DFT results

a CrRbSe2(11-20) slab (P-3m1, trigonal) (5.7 Å film) was studied in r2SCAN, where its net magnetic moment μ equals 0.8 μB per atom.

Within HSE06, CuFe3Sc2 (P6_3/mmc, hexagonal) (remark: doubtful: it includes the strain energy of another functional's geometry) is found to have an E_f of -0.1 eV/atom.

The (11-20) surface of YbZn2As2 (P-3m1) (4.1 Å film) was studied in HISS, where its calculated minimum vertical band gap equals 2.175 eV.

Within MS0, a SrBaPBr(11-20) slab (R3m, rhombohedral) (9.0 Å film) is found to have an ionization potential (IP) of 3.2 eV.

Within HSE06, a substitutional iron impurity at the germanium site in GeSb2Te4 (R3m, rhombohedral) (1 in 4) (remark: doubtful) is found to have a total magnetization of the cell of 3.999 Bohr magnetons and a maximum site-projected spin moment of 3.483 Bohr magnetons.

Al2PdFe (P4/mmm, tetragonal) was studied in PBEsol+SOC, where its DOS near EF (about ±0.2 eV) equals 0.296 states/eV per atom.

Within TM, a (10-10) film of ScPtSn (about 8 Å thick, with Cu for the outermost Pt) is found to have a DOS near EF (about ±0.2 eV) of 0.890 states/eV per atom.

Within BEEF-vdW, TlAsTe2 (R3m) is found to have a mh* (harmonic average over directions) of 0.374 mₑ.

a SnGa2Co2(0001) slab (P-3m1, trigonal) (4.9 Å film) was studied in PBEsol, where its DOS near EF (about ±0.2 eV) equals 0.641 states/eV per atom.

PdFeZr2 (P4/mmm, tetragonal) was studied in PET-OMat-S (machine-learned potential) (remark: doubtful: it relaxed to a cell whose proportions differ from the given one's by over 8%), where its C44 equals 26.11 GPa, its Poisson's ratio νH in the Hill approximation equals 0.406, its polycrystalline longitudinal sound velocity equals 4.402 km s⁻¹, its aggregate shear-wave velocity VS equals 1.749 km s⁻¹ and its elastic-constant Debye temperature TD equals 228.0 K.

Within HSE06, a substitutional silver impurity at the iridium site (4-fold site) in CuIr3La2P4 (C222, orthorhombic) (1 in 9) (remark: doubtful: it includes the strain energy of another functional's geometry) is found to have a substitutional energy of 0.3 eV.

A neutral phosphorus-on-nitrogen antisite (site 2 of 4) in Al5GaN4P2 (P3m1, trigonal) (36-atom cell) was studied in M05, where its calculated largest spacing between adjacent energy levels near the Fermi level equals 1.449 eV and its calculated highest occupied to lowest unoccupied eigenvalue gap equals 1.449 eV.

Cu substituting for Ti in BeTi (Pm-3m) (1 in 32) was studied in PBEsol (remark: doubtful), where its total magnetization of the cell equals 0.374 Bohr magnetons and its maximum site-projected spin moment equals 0.025 Bohr magnetons.

RaAs2O6 (P-31m) was studied in PET-MAD-S 1.6 (machine-learned potential), where its C44 equals 46.29 GPa, its Poisson's ratio νH in the Hill approximation equals 0.280, its polycrystalline longitudinal sound velocity equals 5.370 km s⁻¹, its aggregate shear-wave velocity VS equals 2.966 km s⁻¹ and its elastic-constant Debye temperature TD equals 408.2 K.

The (110) surface of Mg2Y3In (P4/mmm) (5.3 Å film) was studied in r2SCAN+D3(BJ)-ATM, where its electron work function equals 3.7 eV.

Within LDA, the (10-10) surface of Y3IrNi2Al3 (P-62m) (18.1 Å film) is found to have an electron work function of 3.3 eV.

Zn6Rh3Ta2Hf (Cmm2, orthorhombic) was studied in vdW-DF-cx, where its DOS near EF (about ±0.4 eV) equals 0.506 states/eV per atom.

Within HSE06, Ir substituting for Os in OsSbTe (P21/c) (1 in 16) (remark: doubtful: it includes the strain energy of another functional's geometry) is found to have a substitutional energy of -0.2 eV.

The neutral aluminum self-interstitial in Al3Cu2Ba (P6/mmm, hexagonal) (36-atom cell, from the pure elements) was studied in r2SCAN+rVV10 (remark: doubtful: a label or description may not fit the structure that was computed), where its formation energy E_f equals 1.7 eV.

Within r2SCAN+rVV10, V substituting for Cr (6-fold site) in Cr3AgO8 (P-1) (1 in 9) is found to have a total magnetization of the cell of 8 Bohr magnetons and a maximum site-projected spin moment of 2.401 Bohr magnetons.

Within PBEsol, a substitutional germanium impurity at the thallium site in CoTlF6 (R-3, rhombohedral) (1 in 4) is found to have a DOS near EF (about ±0.4 eV) of 0.451 states/eV per atom, a spin polarisation in the vicinity of the Fermi level of -91.09 %, a total magnetization of the cell of 15 Bohr magnetons and a maximum site-projected spin moment of 3.014 Bohr magnetons.

Sr substituting for Ba in Ba2Mg3Ag (R-3m) (1 in 8) was studied in r2SCAN, where its cell length a equals 6.356 Å, its unit-cell parameter c equals 16.11 Å, its mean dopant–neighbour distance over the 16 closest atoms equals 3.780 Å and its atomic volume change ΔΩ/Ω0 equals -1.196 %.

Within r2SCAN, the neutral barium self-interstitial in Fe2Ba3O5Te (P4/mmm, tetragonal) (33-atom cell, from the pure elements) (remark: not the ground state) is found to have a formation energy E_f of 2.9 eV.

A substitutional hafnium impurity at the yttrium site in InYSe2 (R-3m, rhombohedral) (1 in 7) was studied in vdW-DF-C09 (remark: doubtful: the moment doesn't fit the electron count, so bands are partly filled on this k-mesh), where its total magnetization of the cell equals 0.776 Bohr magnetons and its maximum site-projected spin moment equals 0.220 Bohr magnetons.